DFT-r2SCAN gives iron solute at the Σ3[1-10](111) symmetrical tilt grain boundary in body-centered cubic molybdenum (solute at the Mo site with the most free volume, 1 atom per 0.69 nm²) (remark: this method missed its lab check) a dopant or impurity segregation energy, bulk Mo substitutional site as zero (negative if trapped) of -0.11 eV.
HSE06 on r2SCAN+rVV10 geometries predicts that tetragonal HfO2 (P42/nmc) doped with nitrogen on 9.38% of the anion sites, charge-balanced by oxygen vacancies on 4.69% of the O sites (fully relaxed Hf32O55N6 supercell) (remark: not checked against measurements) has a theoretical Eg (counting any defect levels) of 4.83 eV.
optB88-vdW//r2SCAN+rVV10 predicts that the reaction O-H* + EtI → O-C2H5* + HI (EtI = iodoethane) on amorphous SiO2 with 4.1 OH/nm² (A = 1.45 nm² per cell) (remark: r2SCAN+rVV10 missed its lab check on barriers; one patch of a glass that a learned potential made; the slab has a lower form) has a reaction barrier from the adsorbed state of 1.98 eV and a transition-state energy relative to the separated reactants of 1.05 eV.
DFT-r2SCAN predicts that polar o-Hf0.5Zr0.5O2 with 6.25% of the cations replaced by Ba and 3.12% of the O sites left vacant as compensation ((111) film with εxx = εyy = +2% in the film plane, one quasirandom Hf15Zr15Ba2O62 supercell, monodomain, index 1 for the long axis, index 3 for the polarization direction relative to fluorite) (remark: not checked against measurements; the polar phase is strongly distorted; functionals disagree widely) has a d33,eff of a clamped film along the film normal of 0.27 pm/V.
transition-state theory on optB88-vdW//r2SCAN+rVV10 (no better than guessing on published processes) gives the initial uptake of pentakis(dimethylamido)tantalum after the inhibitor butanethiol (100 Pa; a layer with a one-molecule gap in each cell wherever it stays) on bare Cu(111) versus amorphous SiO2 with 4.1 OH per nm² (precursor at 10 Pa) (remark: r2SCAN+rVV10 missed its lab check on sticking probabilities; first steps on ideal surfaces, not a film's selectivity; one patch of a glass that a learned potential made; the limits are for a further step that takes 1 s or no time; the slab has a lower form; this approach missed its lab check on selectivity; uptake on Cu(111) is rough) a lower bound on log10(r_uptake on Cu(111) / r_uptake on SiO2) at 150 °C of -32.5, a lower bound on log10(r_uptake on Cu(111) / r_uptake on SiO2) at 250 °C of -27.4, an upper limit of log10 of the uptake rate on Cu(111) over that on SiO2 at 150 °C of -24.1 and an upper limit of log10 of the uptake rate on Cu(111) over that on SiO2 at 250 °C of -20.6.
r2SCAN + spin-orbit coupling + Boltzmann transport with a constant mean free path predicts that NbS (niobium monosulfide) (space group No. 187) (at the r2SCAN equilibrium geometry) (remark: not checked against measurements) has a transverse orbital magnetoresistance Δρ/ρ at Bλ = 100 T nm (averaged over three axes) of 0.39 %, a transverse orbital magnetoresistance Δρ/ρ at Bλ = 1000 T nm (averaged over three axes) of 18 %, a three-axis-averaged longitudinal orbital magnetoresistance at Bλ = 100 T·nm of 0.21 % and a three-axis-averaged longitudinal orbital magnetoresistance at Bλ = 1000 T·nm of 11 %.
transition-state theory on rev-vdW-DF2//r2SCAN+rVV10 gives the reaction MoOCl4 → MoOCl3* + Cl* on bare WC(0001), ending in W (0.88 nm² supercell, gas pressure 10 Pa) (remark: this method missed its lab check on sticking probabilities; an upper limit; no saddle was found) a log10 of the site-normalized net reaction rate in s⁻¹ at 150 °C, with competing channels neglected of 4.2, a log10 of the site-normalized net reaction rate in s⁻¹ at 250 °C, with competing channels neglected of 4.2, a log10 of the site-normalized net reaction rate in s⁻¹ at 350 °C, with competing channels neglected of 4.1 and a log10 of the site-normalized net reaction rate in s⁻¹ at 450 °C, with competing channels neglected of 4.1.
LAK on r2SCAN geometries gives an O atom (bonded to 1 In, 1 Ga and 2 Zn; to 1 In, 1 Ga and 1 Zn without the defect; 3.09 Å from the defect) at interstitial H (charge -1; as a hydroxyl; nearest metals Ga at 2.4 Å, Zn at 2.8 Å, In at 2.9 Å, Ga at 3.0 Å and Ga at 3.2 Å) in low-density a-InGaZnO4 (ρ = 5.24 g/cm³) (remark: such values missed their lab check; a learned potential made the glass; it may ionize in a larger cell; metals trap two of the electrons, and in HSE06 such forms are almost never as stable as charge +1; includes a lasting rearrangement of the glass) an electric quadrupole coupling constant C_Q of the O-17 nucleus of -2.76 MHz.
detailed balance with unit sticking on r2SCAN+rVV10//rev-vdW-DF2 gives HCN adsorbed on the Ni (111) facet (remark: the same calculation in rev-vdW-DF2 missed its lab check on binding energies) a log10 of the desorption rate constant in s⁻¹ at 200 °C of -3.2, a log10 of the desorption rate constant in s⁻¹ at 300 °C of 0.3 and a log10 of the desorption rate constant in s⁻¹ at 400 °C of 2.7.
r2SCAN on r2SCAN+rVV10 geometries gives an N atom (in C4H10N; bonded to 2 C, and to Si and Ti of the surface) of reacted Ta(NtBu)(NEt2)3 (split into C12H29N3Ta (on Si and Ti) and C4H10N (on Si and Ti)) on TiSi2(001) (Strukturbericht C54, clean surface) (surface coverage 0.64 nm⁻²) (remark: the thin slab distorts; the surface is metastable, as it has a lower form; other products may be lower) a ground-state Bader charge of N of -1.47 e, a net Bader charge of the core-ionized nitrogen atom, core-hole charge included of -1.31 e and a ΔN_Bader of the adsorbate (core-hole state minus ground state, overestimates charge transfer) of 0.51.
rev-vdW-DF2//r2SCAN+rVV10 gives the reaction Hf(NMe2)4 → C8H23HfN4* + H* (by C-H scission; Hf(NMe2)4 = tetrakis(dimethylamido)hafnium) at a full inhibitor layer of butanethiol (bound by BuSH → C4H9* + S* + ½ H2; 2.7 per nm²), less one molecule per cell, on bare W(110) (1.48 nm² cell) (remark: not checked against measurements; an unconfirmed saddle) a transition-state energy relative to the separated reactants of -0.46 eV, a reaction barrier from the adsorbed state of 0.50 eV and a transition-state energy difference between the inhibited and uninhibited surfaces (inhibited − uninhibited, each at its best site) of 2.58 eV.
B2GP-PLYP-D3(BJ)//ωB97X-D3(BJ) gives the gas-phase dissociative ionization e⁻ + Zr(NMe2)2(OH) → Zr(NMe2)(OH)⁺ + NMe2 + 2 e⁻ (remark: not checked against measurements) a thermodynamic energy threshold E_thr at 0 K of 9.66 eV.
RPBE on r2SCAN geometries gives an extra Ru atom in amorphous ZrB2 (relaxed from the largest voids, mean over sites) (remark: not checked against measurements; a learned potential made the glass) an E_sol vs. bulk Ru of -0.24 eV.
ωB97M(2)//PBE0-D3(BJ) gives the gas-phase reaction VCl4 + HF → VFCl3 + HCl (remark: not checked against measurements; the barrier from the reactants' complex may be much higher) a HTS − ΣH(separated reactants) at 298 K, one step of 47.0 kJ/mol.
DD-RSH-CAM gives B replacing O (B_O) in ferroelectric orthorhombic hafnium oxide (lattice site of multiplicity 4 and Wyckoff letter a, bonded to 3 Hf and 1 O, bond lengths averaging 2.21 Å) (remark: a charge may not be stable) a (3+/2+) CTL above the VBM of 4.55 eV, a (3+/2+) CTL below the CBM of 2.55 eV, a (2+/1+) CTL above the VBM of 4.66 eV, a (2+/1+) CTL below the CBM of 2.44 eV, a (1+/0) CTL above the VBM of 4.85 eV and a (1+/0) CTL below the CBM of 2.25 eV.
CCSD(T)//ωB97X-D3(BJ) predicts that gaseous SnMe(NMe2) (name: (dimethylamido)(methyl)tin) (remark: not checked against measurements) has a vertical ionization energy of 8.04 eV, an adiabatic ionization energy of 7.63 eV, a VEA of 0.22 eV, an AEA of 0.44 eV and an anion VDE of 0.68 eV.